Simulation summary

A Cd-for-Mg substitution (12-fold site) in Al2BaMg6 (P4/mmm) (1 in 48) was studied in HSE06, where its density of states within about 0.4 eV of the Fermi level equals 0.370 states/eV per atom.

RuSi3Sr (I4mm) was studied in r²SCAN+D3(BJ)-ATM, where its density of states within about 0.4 eV of the Fermi level equals 0.471 states/eV per atom.

orthorhombic La2CoO4 (Cmce) was studied in WC, where its density of states within about 0.4 eV of the Fermi level equals 0.377 states/eV per atom, its spin polarisation near the Fermi level equals -62.29 % and its largest spin moment on one atom equals 1.967 μB. Measurements on La2CoO4 (Cmce) find an ordered moment of 2.9 μB (for Co).

An In-for-Si substitution in Fe3Si (P6_3/mmc) (16.7% In) was studied in vdW-DF-cx, where its density of states within about 0.4 eV of the Fermi level equals 0.996 states/eV per atom, its spin polarisation near the Fermi level equals -16.88 %, its net spin moment of the cell equals 34.74 μB and its largest spin moment on one atom equals 1.972 μB.

In substituting for Ga in Zn2Ga (I4/mmm) (1 in 9) was studied in WC, where its density of states within about 0.4 eV of the Fermi level equals 0.251 states/eV per atom.

Within rev-vdW-DF2, a Si-for-C substitution (next to 2 Ta, 1 W and 3 Zr) in C6Ta2WZr3 (P1) (1 in 18) is found to have a density of states within about 0.4 eV of the Fermi level of 0.306 states/eV per atom.

A Cu-for-Co substitution (site 2 of 2) in Co4Fe3 (R-3m) (1 in 16) was studied in HSE06, where its density of states within about 0.4 eV of the Fermi level equals 0.255 states/eV per atom, its spin polarisation near the Fermi level equals -19.98 %, its net spin moment of the cell equals 65.03 μB and its largest spin moment on one atom equals 3.312 μB.

Within r²SCAN+SOC, a neutral vacancy on the La sublattice in La2Sb2Y (P4/mbm) (30-atom cell) is found to have a density of states within about 0.4 eV of the Fermi level of 0.738 states/eV per atom.